## Cu3Au-type VIr₃
PBEsol results
formation energy from the elements: -0.49 eV atom⁻¹

## Sb₂GaP₂As (P3m1)
PBE+D3(BJ) results
remark: doubtful: it relaxed to a cell whose proportions differ from the given one's by over 8%
formation energy from the elements: 0.17 eV atom⁻¹